Calculated properties

When La2NiPd in Amm2 is calculated with r2SCAN meta-GGA, the interband ε2 (0.5 eV) is 35, the interband ε2 (0.75 eV) is 25, the interband ε2 (1 eV) is 17, the interband ε2 (1.25 eV) is 20, the interband ε2 (1.5 eV) is 24 and the interband ε2 (2 eV) is 18. We ran r2SCAN meta-GGA on Pt2Ag6Au in C2/m and found that its interband ε2 (3 eV) is 8.4 and its interband ε2 (5 eV) is 4.4. We ran r2SCAN meta-GGA on Mg2IrAl3 in P63/mmc and found that its interband ε2 (3 eV) is 15 and its interband ε2 (5 eV) is 8.7. When Sc4P3S in Cmmm is calculated with r2SCAN meta-GGA, the interband ε2 (3 eV) is 11 and the interband ε2 (5 eV) is 8.8. When SrIrAl9 in P63/mmc is calculated with r2SCAN meta-GGA, the interband ε2 (0.5 eV) is 46, the interband ε2 (0.75 eV) is 46, the interband ε2 (1 eV) is 43, the interband ε2 (1.25 eV) is 47, the interband ε2 (1.5 eV) is 39 and the interband ε2 (2 eV) is 32. We ran r2SCAN meta-GGA on ScTiPd4Al2 in P4/mmm and found that its interband ε2 (0.5 eV) is 60, its interband ε2 (0.75 eV) is 34, its interband ε2 (1 eV) is 36, its interband ε2 (1.25 eV) is 23, its interband ε2 (1.5 eV) is 16 and its interband ε2 (2 eV) is 12. When MnRhPdZn in F-43m is calculated with r2SCAN meta-GGA, the interband ε2 (3 eV) is 13 and the interband ε2 (5 eV) is 7.0. When CoPd2Pt in P4mm is calculated with r2SCAN meta-GGA, the interband ε2 (0.5 eV) is 83, the interband ε2 (0.75 eV) is 58, the interband ε2 (1 eV) is 48, the interband ε2 (1.25 eV) is 43, the interband ε2 (1.5 eV) is 32 and the interband ε2 (2 eV) is 21. When CaCu6Zn6 in Immm is calculated with r2SCAN meta-GGA, the interband ε2 (0.5 eV) is 168, the interband ε2 (0.75 eV) is 89, the interband ε2 (1 eV) is 51, the interband ε2 (1.25 eV) is 33, the interband ε2 (1.5 eV) is 21 and the interband ε2 (2 eV) is 10. When Y3Mg3IrCuGa in P-6 is calculated with r2SCAN meta-GGA, the interband ε2 (0.5 eV) is 87, the interband ε2 (0.75 eV) is 58, the interband ε2 (1 eV) is 28, the interband ε2 (1.25 eV) is 26, the interband ε2 (1.5 eV) is 22 and the interband ε2 (2 eV) is 22. We ran r2SCAN meta-GGA on V3W4Mo in P4/mmm and found that its interband ε2 (3 eV) is 21 and its interband ε2 (5 eV) is 23. When V6PtSi in Pm-3 is calculated with r2SCAN meta-GGA, the interband ε2 (0.5 eV) is 71, the interband ε2 (0.75 eV) is 48, the interband ε2 (1 eV) is 53, the interband ε2 (1.25 eV) is 61, the interband ε2 (1.5 eV) is 54 and the interband ε2 (2 eV) is 35.